Simulation summary

r2SCAN predicts that Ba3O2 [I4_1md] has a volume of 37 Å³ per atom.